Computed values

Task: estimate the DFT (LDA) result for trigonal SnScGeSbSeS4 [P3m1] (remark: doubtful: it includes the strain energy of another functional's geometry).
Answer: mixing energy relative to ScSnGeSbSe5 and ScSnGeSbS5 in the P3m1 structure 26.88 meV/atom